First-principles data

Calculations on Fe4PdAl5 (space group P4/mmm) with r2SCAN yield an elastic tensor component C11 of 175 GPa, an elastic tensor component C12 of 78.3 GPa, an elastic tensor component C13 of 100 GPa, an elastic tensor component C33 of 228 GPa, an elastic tensor component C44 of 112 GPa and an elastic tensor component C66 of 134 GPa.
With r2SCAN, we obtain for Ag2Au3Pd3 (space group Immm) an elastic tensor component C44 of 57.5 GPa, an elastic tensor component C55 of 66.6 GPa and an elastic tensor component C66 of 66.1 GPa.
With r2SCAN, we obtain for Cu4LaMgSc2 (space group R-3m) an elastic tensor component C11 of 124 GPa, an elastic tensor component C12 of 51.9 GPa, an elastic tensor component C13 of 39.0 GPa, an elastic tensor component C33 of 74.6 GPa, an elastic tensor component C44 of 25.1 GPa and an elastic tensor component C14 of -0.5 GPa.
With r2SCAN+rVV10, we obtain for C5H4N2O5Pb (space group P21/c) an elastic tensor component C11 of 79.7 GPa, an elastic tensor component C12 of 18.9 GPa, an elastic tensor component C13 of 20.4 GPa, an elastic tensor component C22 of 47.7 GPa, an elastic tensor component C23 of 17.4 GPa and an elastic tensor component C33 of 29.4 GPa.
With r2SCAN, we obtain for BiO6Pt2 (space group P-31m) an elastic tensor component C11 of 277 GPa, an elastic tensor component C12 of 142 GPa, an elastic tensor component C13 of 112 GPa, an elastic tensor component C33 of 140 GPa, an elastic tensor component C44 of 80.5 GPa and an elastic tensor component C15 of 4.3 GPa.
With r2SCAN, we obtain for MgPd2Sc (space group P4/mmm) an elastic tensor component C11 of 141 GPa, an elastic tensor component C12 of 96.5 GPa, an elastic tensor component C13 of 91.3 GPa, an elastic tensor component C33 of 141 GPa, an elastic tensor component C44 of 46.1 GPa and an elastic tensor component C66 of 60.1 GPa.
Calculations on Al3Si2Y2 (space group C2/m) with r2SCAN yield an elastic tensor component C11 of 193 GPa, an elastic tensor component C12 of 52.1 GPa, an elastic tensor component C13 of 30.2 GPa, an elastic tensor component C22 of 172 GPa, an elastic tensor component C23 of 63.3 GPa and an elastic tensor component C33 of 171 GPa.
Calculations on C17H14Cu2I2NP (space group P-1) with r2SCAN+rVV10 yield an elastic tensor component C24 of 1.8 GPa, an elastic tensor component C25 of 0.4 GPa, an elastic tensor component C26 of -1.6 GPa, an elastic tensor component C34 of 0.9 GPa, an elastic tensor component C35 of -1.0 GPa and an elastic tensor component C36 of 2.1 GPa.